crystal, space group, system, method, remark, result
trigonal BaSrAg2P2, "P-3m1, no. 164", -, r2SCAN+rVV10, -, rms displacement along one axis at 298 K (Ba) 0.094 Å; rms displacement along one axis at 298 K (Sr) 0.095 Å; rms displacement along one axis at 298 K (Ag) 0.102 Å; rms displacement along one axis at 298 K (P) 0.098 Å
Cu2ZnTiS4, I-42m, -, r²SCAN, -, strongest Raman line 363 cm-1; strongest Raman line percent of area 53; strongest Raman line efficiency 9900 ×10⁻⁹ per cm per sr; total Raman efficiency 19000 ×10⁻⁹ per cm per sr; mean electronic permittivity 9.91
trigonal Ba3CaGe2O6, "P-3m1, no. 164", hole-type charge carriers, HSE06 + spin-orbit coupling, -, highest power factor over relaxation time (300 K) 4.1 ×10¹⁰ W/(m K² s); highest power factor over relaxation time (600 K) 10 ×10¹⁰ W/(m K² s); highest power factor over relaxation time (900 K) 16 ×10¹⁰ W/(m K² s)
cubic ZnTa2N4, "Fd-3m, no. 227", -, r²SCAN, has imaginary modes; without LO-TO splitting, top optical phonon 758 cm⁻¹